DFT results

- sodium oxide (110)/cesium oxide (10-14) interface: r2SCAN+rVV10 with HSE06 band edges VBM of the film relative to the substrate -0.427 eV, CBM of the film relative to the substrate 0.897 eV